DFT results

| Formula | System | Method | Remark | Result |
|---|---|---|---|---|
| ferroelectric Pca2_1 Hf0.5Zr0.5O2(111) film sandwiched between Ru(0001) electrodes under short-circuit conditions | 6 cation planes thick, ordered alloy, hcp Ru strained to fit the film, abrupt single-domain model, polarization counted from cubic fluorite, with 1/4 O added for each outermost cation at its top interface, polarized toward the top interface, at the interface that the polarization points toward | r2SCAN+rVV10 | not checked against measurements | areal density of O(film)–Ru(electrode) contacts 13.3 per nm²; closest O(film)···Ru(electrode) contact 2.10 Å; mean separation of film O and electrode Ru atoms in contact across the interface 2.17 Å; areal density of Hf(film)–Ru(electrode) contacts 15.5 per nm²; closest Hf(film)···Ru(electrode) contact 2.85 Å; mean separation of film Hf and electrode Ru atoms in contact across the interface 3.44 Å |
| P4mm BaTiO3(001) slab between two RuO2-terminated SrRuO3(001) electrodes held at the same potential | 17 cation planes thick, ending in BaO, cubic perovskite SrRuO3 strained to fit the film, abrupt single-domain model, with Ca in place of all the outermost cations at its top interface, polarized toward the top interface, at the interface that the polarization points away from | r2SCAN+rVV10 | not checked against measurements | areal density of O(film)–Ru(electrode) contacts 6.4 per nm²; closest O(film)···Ru(electrode) contact 1.97 Å; mean separation of film O and electrode Ru atoms in contact across the interface 1.97 Å; areal density of Ba(film)–O(electrode) contacts 25.4 per nm²; closest Ba(film)···O(electrode) contact 2.89 Å; mean separation of film Ba and electrode O atoms in contact across the interface 2.89 Å |
| RuAl(001)/PbTiO3(001)/RuAl(001) capacitor (P4mm film, Ru-terminated electrodes) under short-circuit boundary conditions | 17 cation planes thick, ending in PbO, CsCl-type RuAl strained to fit the film, abrupt single-domain model, at the interface that the polarization points away from | r2SCAN+rVV10 | not checked against measurements; the electrode is strained by up to 8.0% | areal density of O(film)–Ru(electrode) contacts 6.6 per nm²; closest O(film)···Ru(electrode) contact 1.86 Å; mean separation of film O and electrode Ru atoms in contact across the interface 1.86 Å; areal density of Pb(film)–Ru(electrode) contacts 6.6 per nm²; closest Pb(film)···Ru(electrode) contact 2.73 Å; mean separation of film Pb and electrode Ru atoms in contact across the interface 2.73 Å |